Computed values

compound	symmetry	case	theory	result
AgSbS$_{16}$F$_{6}$	C2/c	at 2 GPa	DD-r²SCANH	calculated band gap 4.07 eV
Hf2GeSi2	P4/mbm	-	OFR2	electronic DOS in a window of about ±0.2 eV centered on the Fermi energy 0.677 states/eV per atom
SnThTe$_{3}$	P2$_{1}$/m	-	SCAN	formation enthalpy -0.87 eV/atom
Cu$_{2}$AgI$_{4}$	P$\bar{4}$2m	-	GFN1-xTB (tight binding)	C33 25.34 GPa; C44 9.94 GPa; ν$_{H}$ 0.319; speed of sound (longitudinal, polycrystalline) 2.479 km/s; v$_{t}$ (polycrystal) 1.279 km/s; Debye temperature from elastic constants 132.7 K
Al$_{3}$Co$_{4}$Ge	Pmmm	-1% uniaxial strain along [001]	TASK	magnetization M 0.21 Bohr magnetons per atom
C$_{6}$H$_{2}$F$_{4}$O$_{2}$	P2$_{1}$/c	at 1 GPa	rVV10	electron band mass 0.60 mₑ
IrCo6Ag5	Cmmm	-	HSE12	electronic DOS in a window of about ±0.4 eV centered on the Fermi energy 0.243 states/eV per atom; spin polarization around the Fermi energy -22.97 %; highest spin magnetic moment among all atomic sites 2.168 μB
In$_{3}$Au$_{3}$Pd$_{4}$Ni$_{2}$	P3m1	on the lattice of Ni2Pd4Cu3In3	rSCAN	electronic DOS in a window of about ±0.4 eV centered on the Fermi energy 0.468 states/eV per atom